Computed values

* zirconium disilicide in Cmcm, vacancies created by randomly removing Zr atoms, 2.9 defects per 100 lattice sites, i.e. 9% of the Zr sublattice: r²SCAN on PBEsol geometries g(EF), electronic density of states per atom at the Fermi level 0.21 states/(eV atom)
* gas-phase negative ion formation via e⁻ + TiFCl3 → TiCl3 + F⁻: CCSD(T)//ωB97X-D3(BJ) (remark: not checked against measurements; some of this molecule's thresholds have a large triples correction) reaction threshold energy from thermochemistry at 0 K 2.24 eV
* Si(111) with a full layer of H, one on each top Si atom, etch step (*Si)2SiF2 + HF(g) + HF(g) → (*Si)SiF3 + *SiH + HF(g) (HF breaking the Si-Si back bond, with a second HF as the proton's relay; once the site has reacted with 1 HF), A = 1.15 nm² per surface cell: rev-vdW-DF2//r²SCAN+rVV10 (remark: not checked against measurements) E_ads of both molecules together before reaction (negative if bound) -0.67 eV, reaction energy from the separated reactants to the separated products -1.07 eV, reaction energy from the separated reactants to the adsorbed products, before desorption -1.28 eV, reaction energy of the product desorption step 0.21 eV
* CH3N(C)CH2(a) → CH3NC(a) + CH2(a) on the copper (111) surface: harmonic transition-state theory on rev-vdW-DF2 (remark: this method missed its lab check on barriers; a stray imaginary mode, so a lower structure may lie near) log₁₀ of the forward rate constant kf (s⁻¹) at 200 °C 2.8, log₁₀ of the forward rate constant kf (s⁻¹) at 300 °C 4.7, log₁₀ of the forward rate constant kf (s⁻¹) at 400 °C 6.0, log10 of the reverse rate constant in s⁻¹ at 300 °C, per site at unit coverages 2.0
* amorphous InGaZnO_x (In/Ga/Zn molar ratio 3/1/1), O atom (of a hydroxyl; neighbours Zn at 2.11 Å (which has 4 O), In at 2.26 Å (6 O), In at 2.28 Å (5 O); H at 0.977 Å; 0.98 Å from the defect) at interstitial H (charge +1; as a hydroxyl; nearest metals In at 2.6 Å, In at 2.7 Å, Zn at 2.9 Å, In at 2.9 Å and In at 3.1 Å): r²SCAN with half a core hole (remark: such values missed their lab check; a learned potential made the glass) shift in the O K-edge absorption threshold with respect to the same atom without the defect 2.49 eV, centre-of-gravity shift of the O K-edge absorption spectrum with respect to the same atom in the defect-free cell 1.49 eV
* monoclinic zirconium oxide, Cl substituting for O (ClO), charge 0, spin 1/2, on the O site with 3 Zr at a mean 2.09 Å, about C1 symmetry, nucleus: O with 4 Zr at 2.15 to 2.28 Å, 3.77 Å from the atom with the most spin: DD-PBE0 on HSE06 geometries isotropic hyperfine parameter a for ¹⁷O -0.58 MHz, uniaxial hyperfine constant b of the oxygen-17 nucleus (A∥ = a + 2b) -2.41 MHz, ¹⁷O quadrupole coupling constant -0.47 MHz, net spin within the atom's Voronoi cell 0.023 electrons
* pristine (010) facet of Pnma NiSi (smallest lattice constant b), Br atom (bonded to H, and to Ni of the surface) of intact adsorbed HBr, adsorbed at a surface density of 0.89 × 10¹⁴ per cm²: RPBE ΔSCF on r²SCAN+rVV10 geometries (remark: its lab check passed, but had no case like this; the thin slab distorts; the surface is metastable, as it has a lower form; at best metastable, as a reacted form is lower) Br 3d5/2 BE (vs. EF, one-point calibration to experiment) 70.69 eV
* α-cristobalite SiO2(101) with 4.9 single silanols per nm², band of the twist of CH2 bonded to C and Si (mixed with the rock of CH3 bonded to C; the lower in wavenumber of 2 such; one mode per cell) at the reacting site after the step O-H* + Si(nPr)Cl3 → O-Si(nPr)Cl2* + HCl, 1.6 nm² cell: GGA-PBEsol (remark: not checked against measurements; the product may have lower forms) IIR per cell (E ⊥ surface) 1.5 km/mol
* reaction Rh(EtCp)* + O* → Rh* + cyclo[C(CH2CH3)(O)CHCHCHCH]* on Rh(211): harmonic transition-state theory on r²SCAN+rVV10//rev-vdW-DF2 (remark: the same calculation in rev-vdW-DF2 missed its lab check on barriers; the saddle is only one stage's, and another may be higher; DFT didn't follow the whole path; the slab's lower magnetic state isn't used) log10 of the forward reaction rate per site in s⁻¹ at unit coverages and 200 °C -10.6, log10 of the forward reaction rate per site in s⁻¹ at unit coverages and 300 °C -6.6, log10 of the forward reaction rate per site in s⁻¹ at unit coverages and 400 °C -3.8, log10 of the reverse rate constant in s⁻¹ at 300 °C, per site at unit coverages 4.6
* CH3CH* dissociation to CH3C* and H* on the Mo/N termination of β-Mo2N(001): harmonic transition-state theory on optB88-vdW//rev-vdW-DF2 (remark: the same calculation in rev-vdW-DF2 missed its lab check on barriers) log₁₀ of the forward rate constant kf (s⁻¹) at 200 °C 13.0, log₁₀ of the forward rate constant kf (s⁻¹) at 300 °C 13.0, log₁₀ of the forward rate constant kf (s⁻¹) at 400 °C 13.0, log10 of the reverse rate constant in s⁻¹ at 300 °C, per site at unit coverages 7.2
* one Ru atom on free-standing monolayer 1T-HfS2 with two S vacancies, one in each face and as close as they can be, where it lands: r²SCAN+rVV10 electrons lost by Ru according to Bader charge analysis -1.09 e, Ru magnetic moment (Hirshfeld) 0.00 Bohr magnetons, M_tot 0 Bohr magnetons, nearest-neighbour Ru–Hf distance 2.48 Å
* gaseous NiO(OH), name: hydroxooxonickel: ωB97M-V//ωB97X-D3(BJ) (remark: spin-contaminated) weight of O-centered 2p orbitals in the vertical-ionization hole orbital 77 %, weight of Ni-centered 3d orbitals in the vertical-ionization hole orbital 22 %, root-mean-square (RMS) radius of the orbital from which the electron is removed in vertical ionization 1.2 Å
* pristine TiN(100), reaction Ru(chd)(CO)3 → RuC9H8O3* (in which its C bonds to the surface's N; Ru(chd)(CO)3 = tricarbonyl(1,3-cyclohexadiene)ruthenium), slab cell with a surface area of 1.16 nm²: r²SCAN+rVV10 newly formed C-N bond length in the product 1.39 Å
* the reaction RuO(EtCp)* → Ru(EtCp)* + O* on Ru(0001): r²SCAN+rVV10//rev-vdW-DF2 (remark: the same calculation in rev-vdW-DF2 missed its lab check) forward barrier Ea,fwd, referenced to the adsorbed reactant 0.12 eV
* beta-Ga2O3 in C2/m, C on O's site next to Ti on Ga's site, charge -1, at a 4-fold site of O and a 6-fold site of Ga, C1 symmetry, local vibrational mode: the only one: HSE06 at r²SCAN's lattice (remark: its lab check passed, but had no case like this) harmonic vibrational frequency 930 1/cm
* N2H4 on clean Ge(100)-p(2×2) with buckled dimers, 0.78 intact molecules per nm²: r²SCAN+rVV10 (remark: this method missed its lab check) energy of adsorption, negative when adsorption is favorable -1.45 eV
* gaseous YH(NHMe)2, name: hydridobis(methylamido)yttrium: ωB97X-D3(BJ) zero-point energy 3.020 eV
* peroxide-type STH defect (q = +2) in a-InGaZnO (In/Ga/Zn = 5/1/6), on atoms within a few Å of an O site at the top of the valence band, originally bonded to Ga at 1.88 Å, Zn at 2.00 Å, In at 2.15 Å, Zn at 2.17 Å: HSE (remark: a learned potential made the glass; not checked against measurements, and a related check on crystals missed; one site in one model; includes a lasting rearrangement of the glass) (2+/0) CTL below the CBM 1.31 eV, (2+/0) CTL above the VBM 0.85 eV
* β-trisilicon tetranitride, complex formed by O in an interstitial position and H in an interstitial position (O_i–H_i), charge 0, spin 1/2, about C1 symmetry, nucleus: Si with 4 N at 1.72 to 1.74 Å, 3.04 Å from the atom with the most spin: HSE (remark: this charge is never the stable one; the isotropic part lacks core polarization) ²⁹Si HFC Axx (principal value of smallest magnitude) 1.40 MHz, intermediate-magnitude principal value of the ²⁹Si hyperfine tensor 2.62 MHz, largest-magnitude principal value of the ²⁹Si hyperfine tensor 2.64 MHz
* ferroelectric o-phase (Pca21) Hf0.5Zr0.5O2 (001) layer between two grounded Mo (110) contacts, 8 cation planes thick, ordered alloy, bcc Mo strained to fit the film, abrupt single-domain model, polarization counted from cubic fluorite, with W in place of all the outermost cations and 1 O added for each outermost cation at its top interface, polarized toward the top interface: LDA on r²SCAN+rVV10 geometries (remark: the same calculation in HSE06 missed its lab check) φBn at the interface where P points from the electrode into the film 1.36 eV, conduction-band offset from the electrode Fermi level (P toward the interface) 1.12 eV, Schottky barrier for holes ΦBp (P away from the contact) 2.64 eV, hole Schottky barrier height with polarization pointing toward the interface 2.88 eV
* bare Mo(110), reaction Mo(CO)6 → Mo(CO)5* + CO* at a full inhibitor layer of HCOOH (bound by HCOOH → CHO2* + ½ H2; 7.2 per nm²), less one molecule per cell,, 1.54 nm² cell, gas at 10 Pa: transition-state theory on optB88-vdW//r²SCAN+rVV10 (remark: not checked against measurements; from a constrained structure, not a true saddle; the inhibitors move aside, over an unknown barrier; the top may be a constrained point on the way into the layer; with estimated vibrations) log10 k_fwd (k_fwd in s⁻¹, adsorbed reactant) at 250 °C -6.5
* gas-phase dissociation Ru(MeCp)(dmpd)⁺ → Ru(dmpd) + MeCp⁺, dmpd: 2,4-dimethylpentadienyl: ωB97M-V//ωB97X-D3(BJ) (remark: not checked against measurements; a ground state's spin is unsure) dissociation energy at 0 K 6.80 eV
* non-crystalline TiO2 with 4.1 surface OH groups per square nanometer, reaction TiCl4 → TiCl3* + Cl*, slab cell with a surface area of 1.46 nm²: r²SCAN+rVV10 (remark: not checked against measurements; one patch of a glass that a learned potential made) reaction energy before product desorption, relative to the separated reactants -1.22 eV
* wurtzite Al0.83Sc0.17N with oxygen substituted on 12.5% of anion sites and a compensating cation-vacancy concentration of 4.17% of cation sites, no applied stress, one SQS realization with cell contents Al38Sc8N42O6, uniformly poled (one domain): r²SCAN+rVV10 (remark: not checked against measurements) piezoelectric coefficient e33 2.22 C m⁻², piezoelectric coefficient e31 -0.81 C m⁻², piezoelectric coefficient e15 -0.28 C m⁻², substrate-clamped piezoelectric coefficient (e31,f) -1.89 C m⁻²